compound; system; functional; remark; result
solid V(C11H21Si2)2 (C11H21Si2 has SMILES C[Si](C)(C)c1cc[c-]([Si](C)(C)C)c1); C2/c molecular crystal with 2 formula units in the primitive unit cell; PBE0-D4//rev-vdW-DF2; "the same calculation in rev-vdW-DF2 missed its lab check on differences between like compounds; melting and decomposition are ignored; this method overstates metal-organics' vapor pressures, on average over tenfold"; "log10 of the vapor pressure in Pa (25 °C) -1.7; log10 of the vapor pressure in Pa (100 °C) 2.4; log10 of the vapor pressure in Pa (150 °C) 4.2; log10 of the vapor pressure in Pa (200 °C) 5.7; sublimation temperature at a vapor pressure of 1 Torr 368 K"
solid Re(C10H15)(CO)3 (C10H15 has SMILES CC1=C(C)CC(C)=C(C)[CH-]1); hypothetical molecular crystal built by substitution into the Mn analogue's structure, P21/c, 4 f.u. per primitive cell; r²SCAN-D4//rev-vdW-DF2; "the same calculation in rev-vdW-DF2 missed its lab check on differences between like compounds; melting and decomposition are ignored; this method overstates metal-organics' vapor pressures, on average over tenfold"; "log10 of the vapor pressure in Pa (25 °C) 0.6; log10 of the vapor pressure in Pa (75 °C) 2.8; log10 of the vapor pressure in Pa (125 °C) 4.4; sublimation temperature at a vapor pressure of 1 Torr 332 K"
solid Hf(C8H16NO)4 (C8H16NO has SMILES CC(C)N=C([O-])C(C)(C)C); molecular crystal, space group Cc, 2 formula units per primitive cell, hypothetical packing copied from the Zr analogue; PBE0-D4//rev-vdW-DF2; "the same calculation in rev-vdW-DF2 missed its lab check on differences between like compounds; melting and decomposition are ignored; this method overstates metal-organics' vapor pressures, on average over tenfold"; "log10 of the vapor pressure in Pa (25 °C) -3.6; log10 of the vapor pressure in Pa (200 °C) 4.4; log10 of the vapor pressure in Pa (250 °C) 5.6; log10 of the vapor pressure in Pa (300 °C) 6.7; sublimation temperature at a vapor pressure of 1 Torr 406 K"
solid Fe(C8H7F3NOS)2(OtBu) (C8H7F3NOS has SMILES Cc1nc(C=C([O-])C(F)(F)F)sc1C); molecular crystal, space group P-1, 2 formula units per primitive cell; PBE0-D4//rev-vdW-DF2; "the same calculation in rev-vdW-DF2 missed its lab check on differences between like compounds; melting and decomposition are ignored; this method overstates metal-organics' vapor pressures, on average over tenfold; a very soft mode may overstate the entropy and pressure"; "log10 of the vapor pressure in Pa (25 °C) -6.7; log10 of the vapor pressure in Pa (175 °C) 2.3; log10 of the vapor pressure in Pa (225 °C) 4.1; log10 of the vapor pressure in Pa (275 °C) 5.5; sublimation temperature at a vapor pressure of 1 Torr 444 K"